formula	symmetry	theory	ΔH$_{f}$ [eV/atom]
Mo$_{3}$AlC$_{2}$ MAX phase	-	PET-MAD-S 1.6 (machine-learned potential)	-0.11
tetragonal ordered Sn$_{2.5}$Ge$_{0.5}$C$_{2}$	I-4	PET-OMat-S+D3(BJ) (machine-learned potential)	0.68
rhombohedral LaYAl$_{2}$O$_{6}$	R32	GGA-PBE	-3.24
monoclinic TaSbO$_{5}$	Cc	MACE-MPA-0 (machine-learned potential)	-2.23